Computed values

* CaIrPtSi₂ [P4/nmm], neutral Pt on the Ir site, supercell size: 30 atoms, reference: pure elements: GGA-PBEsol formation energy E_f -0.15 eV
* BaPdP [P6̄m2], neutral Ba on the Pd site, supercell size: 24 atoms, reference: pure elements: HSE06 hybrid DFT (remark: doubtful: it includes the strain energy of another functional's geometry) formation energy E_f 1.92 eV
* Sr₅Sn₃ [Fmmm], neutral vacant Sr site (5-fold site), supercell size: 32 atoms, chemical potential limit: Sn-rich: r2SCAN+D3(BJ) formation energy E_f 1.41 eV
* WMo₉Ge₄Si₂ [P1], neutral vacant Mo site (site 5 of 8), supercell size: 32 atoms, reference: pure elements: r2SCAN meta-GGA formation energy E_f 1.42 eV
* EuBi₂O₄Br [P4/mmm], neutral Eu on the Bi site, supercell size: 32 atoms, reference: pure elements: r2SCAN meta-GGA (remark: doubtful: it includes the strain energy of another functional's geometry) formation energy E_f -4.18 eV
* Ir2Cu3Al3 [P3m1], neutral Cu vacancy (next to 4 Al, 3 Cu and 4 Ir), 32-atom cell, from the pure elements: r2SCAN meta-GGA (remark: doubtful: a reported test of magnetic order or of stability may not show what is said of it) formation energy E_f 0.41 eV
* Fe₆CoGe [R3̄m], neutral vacant Co site, supercell size: 32 atoms, reference: pure elements: GGA-PBEsol formation energy E_f 2.39 eV
* Ta15Ru [Pm-3m], neutral Ta vacancy (site 2 of 4), 32-atom cell, Ru-rich: HSE06 hybrid DFT (remark: doubtful: it includes the strain energy of another functional's geometry) formation energy E_f 2.24 eV
* YbIr₂ [Fd3̄m], neutral vacant Ir site, supercell size: 24 atoms, chemical potential limit: Yb-rich: MACE-MPA-0 (machine-learned potential) formation energy E_f 0.66 eV
* Lu₂AlNbO₇ [Cm], neutral Nb self-interstitial, supercell size: 33 atoms, reference: pure elements: HSE06 hybrid DFT formation energy E_f 4.08 eV
* Sc₆As₃SeS₂ [C2/m], neutral Sc on the As site (site 2 of 2), supercell size: 36 atoms, reference: pure elements: PET-OMAD-S (machine-learned potential) formation energy E_f 5.26 eV
* Sc2NS [P63/mmc], neutral N-on-S antisite, 32-atom cell, from the pure elements: TM (remark: doubtful: it includes the strain energy of another functional's geometry) formation energy E_f 1.67 eV
* Nb8RhCo2Sb4 [I-42m], neutral Rh-on-Nb antisite, 30-atom cell, from the pure elements: GGA-PBEsol formation energy E_f 0.14 eV
* MgPd₁₄In [P4/mmm], neutral In on the Pd site (site 1 of 5), supercell size: 32 atoms, reference: pure elements: HSE06 hybrid DFT (remark: doubtful: it includes the strain energy of another functional's geometry) formation energy E_f -2.17 eV
* Fr₂SiCl₆ [Fm3̄m], neutral vacant Fr site, supercell size: 36 atoms, reference: pure elements: HSE06 hybrid DFT (remark: doubtful: it includes the strain energy of another functional's geometry) formation energy E_f 6.14 eV
* NaSO₂Br [P2₁/m], neutral S on the Br site, supercell size: 30 atoms, reference: pure elements: GGA-PBEsol formation energy E_f 1.93 eV
* Mo₄SSe₂Te₅ [P3m1], neutral F at an interstitial site, supercell size: 36 atoms, reference: pure elements: rVV10 formation energy E_f -1.02 eV
* NbMoPt₂Al₄ [Pmm2], neutral Nb on the Mo site, supercell size: 32 atoms, reference: pure elements: HSE06 hybrid DFT (remark: doubtful: it includes the strain energy of another functional's geometry) formation energy E_f -0.99 eV
* ScGa2AlN4 [Cmmm], neutral Al vacancy, 32-atom cell, from the pure elements: GGA-PBEsol formation energy E_f 8.28 eV
* La₂Ni₂Ga [Cmmm], neutral vacant Ni site, supercell size: 30 atoms, reference: pure elements: SOGGA (remark: doubtful: it includes the strain energy of another functional's geometry) formation energy E_f 0.73 eV
* Pd₄Te₅S₃ [P3m1], neutral vacant Pd site (site 4 of 4), supercell size: 36 atoms, reference: pure elements: HSE06 hybrid DFT (remark: doubtful: it includes the strain energy of another functional's geometry) formation energy E_f 0.97 eV
* Fe₄Pt₃Pd [P4/mmm], neutral Pd on the Fe site, supercell size: 32 atoms, reference: pure elements: PET-OMat-S (machine-learned potential) formation energy E_f 0.14 eV
* TiV₂N [P4/nmm], neutral vacant N site, supercell size: 32 atoms, reference: pure elements: r2SCAN+rVV10 formation energy E_f 4.13 eV
* Ag₃Al₅ [P2/m], neutral Ag on the Al site (next to 4 Ag and 8 Al), supercell size: 32 atoms, chemical potential limit: Ag-rich: r2SCAN meta-GGA formation energy E_f 0.03 eV